First-principles data

clean monoclinic ZrO2(-111) surface, ligand transfer O* + BBr3 → O-BBr2* + Br*, which hands Br to a top Zr atom (originally bonded to 6 O), surface area of 1.33 nm² per cell by r2SCAN+rVV10 → ΔZPE_ads (before reaction) 0.04 eV